* Hg3ZnSe2Te2 (R3m), (11-20) surface, 6.6 Å film: r2SCAN+rVV10 (remark: doubtful: it includes the strain energy of another functional's geometry) specific surface energy 0.27 J/m^2